{"compound": "Zr4SiC2", "space_group": "P21/m", "system": "neutral Zr vacancy (16-fold site), 28-atom cell", "method": "DFT-r2SCAN", "maximum change in position of a host atom [Å]": 0.203}